hydroxyl-covered anatase TiO<sub>2</sub>(001) with a terminal OH density of 4.7 × 10¹⁴ cm⁻², O atom (bonded to Mo) of intact adsorbed MoOCl4, adsorbed at a surface density of 0.78 × 10¹⁴ per cm² / r²SCAN+rVV10 (remark: the real surface's full reconstruction is left out) / bond length O-Mo 1.65 Å / height above the adsorbate-free surface's top heavy atom 4.0 Å